Computed values

r2SCAN meta-GGA predicts that GeSiB2As4O13 (010) in P1 (remark: perhaps lowered by a distortion) has a surface formation energy of 0.41 J m⁻².